Task: estimate the GGA-PBEsol result for S diffusion along the Σ7 (21-30)[0001] symmetric tilt grain boundary in hcp Ru (remark: the same calculation in r2SCAN missed its lab check; may depend on the cell's width).
Answer: diffusion activation energy along [45̄10], including any defect formation 3.60 eV, activation energy in the easiest direction minus the bulk value -1.87 eV and Qgb,min − Q_bulk + E_seg -4.36 eV

Q: What does GGA-PBEsol give for Zn diffusion along the symmetrical [11̄0] tilt boundary (Σ = 3, (111) boundary plane) in body-centred cubic Mo (remark: the same calculation in r2SCAN missed its lab check)?
A: The diffusion activation energy along [11̄0], including any defect formation is 1.91 eV, the diffusion activation energy along [112̄], including any defect formation is 1.91 eV, the activation energy in the easiest direction minus the bulk value is -2.27 eV and the Qgb,min − Q_bulk + E_seg is -2.78 eV.

Task: estimate the RPBE result for Zr diffusion along the Σ5 (310)[001] symmetric tilt grain boundary in fcc Cu (remark: the same calculation in r2SCAN missed its lab check).
Answer: diffusion activation energy along [13̄0], including any defect formation 1.98 eV

Q: What does RPBE give for migration of N along a Σ3 [11̄0](111) symmetric tilt grain boundary in fcc-Ir (remark: the same calculation in r2SCAN missed its lab check)?
A: The diffusion activation energy along [11̄0], including any defect formation is 1.80 eV, the diffusion activation energy along [112̄], including any defect formation is 1.80 eV, the activation energy in the easiest direction minus the bulk value is -0.21 eV and the Qgb,min − Q_bulk + E_seg is -0.28 eV.

Q: What does r²SCAN give for As diffusion in fcc Rh (bulk) (remark: this method missed its lab check)?
A: The activation enthalpy of diffusion, including any defect formation enthalpy is 2.74 eV.

Q: What does GGA-PBEsol give for Mo diffusion along the Ir(111)/O-terminated α-quartz SiO₂(0001) coincidence interface (13:4 lattice match, 13.9° rotation, strains of -0.4% and -0.4% in SiO₂) (remark: the same calculation in r2SCAN missed its lab check; an idealized interface; metastable, as the host can rebuild around the defect)?
A: The diffusion activation energy along [1̄01], including any defect formation is 2.49 eV, the diffusion activation energy along [12̄1], including any defect formation is 2.49 eV, the activation energy in the easiest direction minus the bulk value is -2.47 eV and the Qgb,min − Q_bulk + E_seg is -3.67 eV.

Q: What does RPBE give for chlorine diffusion along the coincidence-site-lattice interface between iridium (111) and titanium-terminated TiN(111) (16:13 lattice match, 13.9° rotation, strains of 0.8% and 0.8% in TiN) (remark: the same calculation in r2SCAN missed its lab check; an idealized interface)?
A: The diffusion activation energy along [1̄01], including any defect formation is 3.56 eV, the diffusion activation energy along [12̄1], including any defect formation is 3.56 eV, the activation energy in the easiest direction minus the bulk value is 0.58 eV and the Qgb,min − Q_bulk + E_seg is -1.50 eV.

Q: What does RPBE give for rhenium diffusion along the coincidence-site-lattice interface between rhodium (111) and titanium-terminated TiN(111) (16:13 lattice match, 13.9° rotation, strains of -0.4% and -0.4% in TiN) (remark: the same calculation in r2SCAN missed its lab check; an idealized interface; metastable, as the host can rebuild around the defect; not relaxed in its magnetic state)?
A: The diffusion activation energy along [1̄01], including any defect formation is 3.84 eV, the diffusion activation energy along [12̄1], including any defect formation is 3.84 eV, the activation energy in the easiest direction minus the bulk value is -0.36 eV and the Qgb,min − Q_bulk + E_seg is -0.16 eV.

Task: estimate the GGA-PBEsol result for Al diffusion along the coincidence interface of Ru(0001) with Si-terminated 3C-SiC(111) (4:3 lattice match, 30° rotation, strains of 1.4% and 1.4% in SiC) (remark: the same calculation in r2SCAN missed its lab check; an idealized interface).
Answer: diffusion activation energy along [21̄1̄0], including any defect formation 3.88 eV and diffusion activation energy along [011̄0], including any defect formation 3.88 eV

Task: estimate the RPBE result for ruthenium diffusion along the coincidence-site-lattice interface between copper (111) and titanium-terminated TiN(111) (4:3 lattice match, 30° rotation, strains of -2.4% and -2.4% in TiN) (remark: the same calculation in r2SCAN missed its lab check; an idealized interface).
Answer: diffusion activation energy along [1̄01], including any defect formation 1.59 eV and diffusion activation energy along [12̄1], including any defect formation 1.59 eV